{"compound": "(EtCp)Ir(CHD)/N2H4 thermal ALD process for Ir on Ir(100)", "system": "doses: 10 Pa for 2 s then 100 Pa for 10 s, with 5 s purges, chd: 1,3-cyclohexadiene", "method": "a mean-field microkinetic model on optB88-vdW//rev-vdW-DF2 (worse than guessing on published processes)", "remark": "this model missed its lab check; the model has no sink for the precursor's carbon, so any that stays limits growth; no growth of Ir, with solid C favoured; that may be false, as this functional puts deposition too far uphill", "net areal density of Ir atoms added per cycle at 100 °C [atoms/nm²]": 0.00, "net areal density of Ir atoms added per cycle at 200 °C [atoms/nm²]": 0.00}